{"compound": "Cs2CuSbF6", "space_group": "P4/mmm", "system": "pressurized to 2.5 GPa", "method": "GGA-PBEsol", "unit-cell parameter a [Å]": 4.382, "unit-cell parameter c [Å]": 9.058, "density [g/cm3]": 5.396, "average nearest-neighbor distance ⟨dNN⟩ [Å]": 2.321, "min. Cu–1NN distance [Å]": 2.191, "first-shell Cu bond distance (max.) [Å]": 2.191}
{"compound": "ordered WSe0.5Te1.5", "space_group": "P3m1", "system": "P3m1 ordered phase, 7% dissimilar pairs", "method": "rVV10", "unit-cell parameter a [Å]": 3.533, "unit-cell parameter c [Å]": 13.99, "density [g/cm3]": 9.105, "average nearest-neighbor distance ⟨dNN⟩ [Å]": 2.708}
{"compound": "Ga4NAs3", "space_group": "Cmmm", "system": "pressurized to 12 GPa", "method": "GGA-PBE", "unit-cell parameter a [Å]": 7.349, "unit-cell edge length b [Å]": 9.905, "unit-cell parameter c [Å]": 3.378, "density [g/cm3]": 6.991, "average nearest-neighbor distance ⟨dNN⟩ [Å]": 2.378, "min. Ga–1NN distance [Å]": 2.257}
{"compound": "Li3PS2Se2", "space_group": "Fmm2", "method": "GGA-PBE", "remark": "doubtful: the cell's symmetry or starting geometry may have kept it from a lower structure", "unit-cell parameter a [Å]": 8.979, "unit-cell edge length b [Å]": 9.192, "unit-cell parameter c [Å]": 8.434, "density [g/cm3]": 2.613, "average nearest-neighbor distance ⟨dNN⟩ [Å]": 2.268}
{"compound": "Ni2GeSi", "space_group": "Pmc21", "system": "-1.2% biaxial strain in the (001) plane", "method": "GGA-PBEsol", "unit-cell parameter a [Å]": 3.383, "unit-cell edge length b [Å]": 5.558, "unit-cell parameter c [Å]": 5.254, "density [g/cm3]": 7.331, "average nearest-neighbor distance ⟨dNN⟩ [Å]": 2.290, "min. Ge–1NN distance [Å]": 2.314}
{"compound": "ZrTa2WC4 (zirconium tantalum tungsten carbide)", "space_group": "Cmmm", "method": "GGA-PBE", "unit-cell parameter a [Å]": 6.359, "unit-cell edge length b [Å]": 8.989, "unit-cell parameter c [Å]": 3.181, "density [g/cm3]": 12.51, "average nearest-neighbor distance ⟨dNN⟩ [Å]": 2.225, "min. C–1NN distance [Å]": 2.203}
{"compound": "ScTaNb2Mn2 intermetallic", "space_group": "Imm2", "method": "GGA-PBEsol", "unit-cell parameter a [Å]": 5.095, "unit-cell edge length b [Å]": 5.383, "unit-cell parameter c [Å]": 6.947, "density [g/cm3]": 9.091, "average nearest-neighbor distance ⟨dNN⟩ [Å]": 2.633, "min. Nb–1NN distance [Å]": 2.530}
{"compound": "Li8WO6 (lithium tungsten oxide)", "space_group": "R-3", "system": "biaxially strained by +1.5% in the (0001) plane", "method": "GGA-PBEsol", "unit-cell parameter a [Å]": 5.451, "unit-cell parameter c [Å]": 15.13, "density [g/cm3]": 4.292, "average nearest-neighbor distance ⟨dNN⟩ [Å]": 1.935, "min. Li–1NN distance [Å]": 1.888, "first-shell Li bond distance (max.) [Å]": 2.548}
{"compound": "Hf2Zr3CN4", "space_group": "R-3m", "method": "r²SCAN", "unit-cell parameter a [Å]": 3.241, "unit-cell parameter c [Å]": 39.68, "density [g/cm3]": 9.641, "average nearest-neighbor distance ⟨dNN⟩ [Å]": 2.285, "min. N–1NN distance [Å]": 2.282, "first-shell N bond distance (max.) [Å]": 2.306}
{"compound": "CsK3Hg4Sb4", "space_group": "P2/m", "system": "+3% uniaxial strain along [100]", "method": "GGA-PBE", "unit-cell parameter a [Å]": 8.767, "unit-cell edge length b [Å]": 4.835, "unit-cell parameter c [Å]": 10.89, "density [g/cm3]": 5.537, "average nearest-neighbor distance ⟨dNN⟩ [Å]": 3.192, "min. Hg–1NN distance [Å]": 2.839}
{"compound": "Li2Cu2NCl", "space_group": "Immm", "system": "biaxially strained by +1.5% in the (010) plane", "method": "GGA-PBEsol", "unit-cell parameter a [Å]": 4.045, "unit-cell edge length b [Å]": 8.291, "unit-cell parameter c [Å]": 11.59, "density [g/cm3]": 3.253, "average nearest-neighbor distance ⟨dNN⟩ [Å]": 1.939, "min. Li–1NN distance [Å]": 1.993}
{"compound": "CdZn4S4Se", "space_group": "R3m", "system": "biaxially strained by -0.75% in the (0001) plane", "method": "GGA-PBEsol", "unit-cell parameter a [Å]": 3.857, "unit-cell parameter c [Å]": 48.20, "density [g/cm3]": 4.661, "average nearest-neighbor distance ⟨dNN⟩ [Å]": 2.344, "min. S–1NN distance [Å]": 2.309, "first-shell S bond distance (max.) [Å]": 2.509}
{"compound": "ordered Hf0.5Ti0.5Si", "space_group": "P2_1/m", "system": "uniaxial strain ∥ [010]: -1%", "method": "DFT-LDA", "unit-cell parameter a [Å]": 5.074, "unit-cell edge length b [Å]": 3.623, "unit-cell parameter c [Å]": 6.662, "density [g/cm3]": 7.661, "average nearest-neighbor distance ⟨dNN⟩ [Å]": 2.494, "min. Hf–1NN distance [Å]": 2.612}
{"compound": "ZrTa2HfN4", "space_group": "Cmmm", "system": "at 3 GPa", "method": "GGA-PBE", "unit-cell parameter a [Å]": 6.326, "unit-cell edge length b [Å]": 8.947, "unit-cell parameter c [Å]": 3.164, "density [g/cm3]": 12.75, "average nearest-neighbor distance ⟨dNN⟩ [Å]": 2.222, "mean distance between the hafnium site and the 6 closest atoms [Å]": 2.208}
{"compound": "Al3B4N7", "space_group": "Cm", "system": "pressurized to 2 GPa", "method": "r2SCAN+rVV10", "unit-cell parameter a [Å]": 7.306, "unit-cell edge length b [Å]": 6.192, "unit-cell parameter c [Å]": 7.261, "density [g/cm3]": 2.581, "average nearest-neighbor distance ⟨dNN⟩ [Å]": 1.516}
{"compound": "Zn4S3O", "space_group": "Cm", "system": "biaxially strained by -2.4% in the (010) plane", "method": "GGA-PBEsol", "unit-cell parameter a [Å]": 13.14, "unit-cell edge length b [Å]": 3.755, "unit-cell parameter c [Å]": 6.140, "density [g/cm3]": 4.628, "average nearest-neighbor distance ⟨dNN⟩ [Å]": 2.136, "min. O–1NN distance [Å]": 1.984}